| compound | symmetry | system | theory | remark | result |
|---|---|---|---|---|---|
| Pb6SSe3Te2 | Pm, no. 6 | uniaxially strained by +1.5% along [001] | GGA-PBEsol | - | energy relative to the unstrained cell 0.932 meV/atom; uniaxial stress, positive in tension 0.692 GPa |
| HfZrTi2O8 | Pm | +2% uniaxial strain along [001], other dimensions held | MACE-MPA-0+D3(BJ) (machine-learned potential) | - | energy relative to the unstrained cell 3.167 meV/atom; uniaxial stress, positive in tension 2.640 GPa |
| α-Si3N4 | P31c, no. 159 | biaxially strained by -2% in the (0001) plane | GFN1-xTB (tight binding) | - | energy relative to the unstrained cell 10.08 meV/atom; mean in-plane stress, positive in tension -7.134 GPa |
| MgZnO2 | R-3m, no. 166 | uniaxially strained by -1.2% along [0001] | GGA-PBE | - | energy relative to the unstrained cell 1.236 meV/atom; uniaxial stress, positive in tension -3.139 GPa |
| WMoSe4 | Pmmn, no. 59 | uniaxially strained by -4.5% along [001] | r²SCAN+D3(BJ)-ATM | - | energy relative to the unstrained cell 25.89 meV/atom; uniaxial stress, positive in tension -9.083 GPa |
| WMoAl10 | P312 | +1% biaxial strain in the (0001) plane | EAM (force field) | - | energy relative to the unstrained cell 1.275 meV/atom; mean in-plane stress, positive in tension 1.120 GPa |
| InGa2N3 | P3m1, no. 156 | biaxially strained by +1% in the (0001) plane | GFN1-xTB (tight binding) | - | energy relative to the unstrained cell 1.535 meV/atom; mean in-plane stress, positive in tension 1.705 GPa |
| PdCo5 | P-6m2, no. 187 | biaxially strained by -2.4% in the (11-20) plane | GGA-PBE | doubtful | energy relative to the unstrained cell 14.57 meV/atom |
| Co4GeSi3 | P21 | +2.25% shear strain between [100] and [010] | GFN1-xTB (tight binding) | - | energy relative to the unstrained cell 1.226 meV/atom; shear stress 1.479 GPa |
| IrCoSi2 | P2_1, no. 4 | uniaxially strained by +1.2% along [001] | GGA-PBE | - | energy relative to the unstrained cell 0.756 meV/atom; uniaxial stress, positive in tension 1.635 GPa |
| Ge3Si5 | P3m1 | +2.25% shear strain between [1-100] and [0001] | GFN1-xTB (tight binding) | - | energy relative to the unstrained cell 1.097 meV/atom; shear stress 0.684 GPa |
| CuGaSTe | R3m | +2% uniaxial strain along [0001], other dimensions held | GGA-PBEsol | - | energy relative to the unstrained cell 2.943 meV/atom; uniaxial stress, positive in tension 2.139 GPa |
| Ba2SrTi3O9 | P3m1, no. 156 | uniaxially strained by -2% along [1-100] | rigid-ion Morse (force field) | doubtful | energy relative to the unstrained cell 3.954 meV/atom; uniaxial stress, positive in tension -5.098 GPa |
| WC-type NbN | P-6m2 | -0.5% biaxial strain in the (0001) plane | PET-MAD-S 1.6 (machine-learned potential) | - | energy relative to the unstrained cell 0.984 meV/atom; mean in-plane stress, positive in tension -2.888 GPa |
| orthorhombic FeSe2 | - | +2.4% strain along [010], no Poisson relaxation | GGA-PBE | doubtful | energy relative to the unstrained cell 7.966 meV/atom; uniaxial stress, positive in tension 6.214 GPa |
| Nb2MnCoSb2 | R3m, no. 160 | +3% strain along [11-20], no Poisson relaxation | GGA-PBE | - | energy relative to the unstrained cell 11.87 meV/atom; uniaxial stress, positive in tension 7.057 GPa |
| Pt7NiGe2Si6 | Pm, no. 6 | uniaxially strained by -1.6% along [100] | SevenNet-0 (machine-learned potential) | - | energy relative to the unstrained cell 1.078 meV/atom; uniaxial stress, positive in tension -1.411 GPa |
| YSc2In2N5 | Immm, no. 71 | biaxially strained by -1% in the (100) plane | MACE-MPA-0 (machine-learned potential) | - | energy relative to the unstrained cell 2.795 meV/atom; mean in-plane stress, positive in tension -3.493 GPa |
| InP | - | +1.5% strain along [110], no Poisson relaxation | Vashishta (force field) | - | energy relative to the unstrained cell 2.026 meV/atom; uniaxial stress, positive in tension 1.690 GPa |
| TaNbP2 | Imm2, no. 44 | biaxially strained by +3% in the (100) plane | GGA-PBEsol | - | energy relative to the unstrained cell 27.35 meV/atom; mean in-plane stress, positive in tension 9.325 GPa |
| Mg3S2Se | P-3m1, no. 164 | biaxially strained by +1% in the (11-20) plane | PET-MAD-S 1.6 (machine-learned potential) | - | energy relative to the unstrained cell 1.842 meV/atom; mean in-plane stress, positive in tension 1.564 GPa |
| HgZn3S4 | P3m1, no. 156 | (10-10) plane strained biaxially by +2%, remaining dimensions unchanged | GGA-PBEsol | - | energy relative to the unstrained cell 7.913 meV/atom; mean in-plane stress, positive in tension 3.139 GPa |
| Mn2FePtNi12 | Pmmm, no. 47 | (010) plane strained biaxially by +2%, remaining dimensions unchanged | MACE-MPA-0 (machine-learned potential) | - | energy relative to the unstrained cell 11.44 meV/atom; mean in-plane stress, positive in tension 7.511 GPa |
| AuNiSn2 | P-6m2, no. 187 | biaxially strained by -2.4% in the (0001) plane | MACE-MPA-0 (machine-learned potential) | - | energy relative to the unstrained cell 8.989 meV/atom; mean in-plane stress, positive in tension -2.785 GPa |